Calculated properties

compound	symmetry	method	shear modulus [GPa]	tensile modulus [GPa]
monoclinic Ta2O3F3	C2/c, no. 15	DFT (r2SCAN)	68	180
Zn2GaAl3	P-3m1	DFT (r2SCAN)	21	57
monoclinic Mo2Al2BiSmO12	P2_1, no. 4	DFT (r2SCAN)	96	241
orthorhombic ordered Sn0.2Ge0.8Se	Pnma, no. 62	r2SCAN+rVV10	20	49